DFT results

Formula; Space group; System; Functional; Remark; m_e* [m_0]; expt.
MoWS2Se2; P-6m2; -; PBE+D3(BJ); -; 0.50; -
tin zinc selenide SnZnSe2; P3m1; -; PBE; -; 0.37; -
hafnium zirconate (HfZrO4); R-3m; -; LDA+U; -; 0.83; -
CdZnC4N4S4; I-4; +1.2% strain applied along the [001] axis; PBE; doubtful; 5.33; -
GeSi3O8; P3; +0.8% strain applied along the [0001] axis; PBE+D3(BJ); -; 0.62; -
GeZnO2; P21/m; -; rSCAN; -; 0.57; -
lead zirconate titanate 50/50 (Pb2ZrTiO6); P4mm; -3.6% (100) biaxial strain; PBEsol; doubtful; 0.85; -
sodium thallium zinc fluoride NaTlZn2F6; Pmm2; -; PBEsol; -; 0.62; -
SrO; Fm-3m; on the lattice of BaO; TPSS; -; 0.32; unstrained SrO (phase not stated): electron mass 0.54 m_e (600 to 700 K, Hall mobility)
Sc2In2AlN5; Imm2; +6.75% shear strain between [100] and [010]; PBE; -; 0.17; -
hafnium orthosilicate (HfSiO4); Cmmm; P = 6 GPa; SCAN; -; 0.56; -
Mo2SSe3; P-6m2; -; GFN1-xTB (tight binding); doubtful: it relaxed to a cell whose proportions differ from the given one's by over 8%; 1.36; -
lithium fluoroborate (LiBF4); Cmcm; -; PBEsol+U; doubtful: it relaxed to a cell whose proportions differ from the given one's by over 8%; 0.70; -
indium gallium aluminum antimonide InGaAl2Sb4; P-4m2; -2% strain applied along the [110] axis; PBE+D3(BJ); doubtful: the gap is so narrow that the bands may be inverted; 0.03; -
cadmium zinc tin oxide CdZnSn2O6; R3; -; PBE; -; 0.17; -
realgar (arsenic(II) sulfide); -; -; r2SCAN+D3(BJ); -; 0.83; -
Bi5SbSe4Te5; Cm; -; r2SCAN+D4; -; 0.19; -
cubic perovskite SnHfO3; -; -; PBE; -; 0.25; -
lanthanum hafnium tantalum oxide LaHf2TaO8; I-4; -; PBEsol; doubtful; 1.52; -
molybdenum tungsten sulfide Mo3WS8; Imm2; ε_biax = +1.5% in the (010) plane, all other strains zero; LDA; doubtful; 0.60; -
cadmium mercury zinc sulfide CdHgZn2S4; P3m1; -; PBEsol; -; 0.10; -
magnesium zinc aluminum oxide MgZnAl4O8; F-43m; -; mBJ; -; 0.43; -
cubic perovskite yttrium monoaluminate; -; P = 7.5 GPa; r2SCAN; -; 0.46; -
lanthanum lutetium aluminum oxide LaLuAl2O6; I-42m; +3% (001) biaxial strain; r2SCAN; -; 0.75; -
Ga3Al4NAs6; R3m; -; r2SCAN; doubtful: the gap is so narrow that the bands may be inverted; 0.11; -
Cd3SeTe2; Imm2; +2.25% (001) biaxial strain; PBEsol; -; 0.05; -
sodium tantalum niobium oxide Na2TaNbO6; R-3; -1% strain applied along the [0001] axis; LDA; doubtful: the result may have an error that comes from the set-up or the analysis; 0.45; -
sodium lithium niobium oxide NaLiNb2O6; R3; shear strain of +3% between the [0001] and [11-20] directions; PBE; doubtful; 2.38; -
B12PbSn; P4/mmm; P = 12 GPa; LDA; doubtful; 0.26; -
tantalum niobium vanadium oxide TaNb2VO10; Pm; -; LDA; -; 1.10; -
Al2GeSiO7; Cm; -; WC; -; 0.44; -
SbAlO3; P4mm; at 1 GPa; rev-vdW-DF2; -; 0.33; -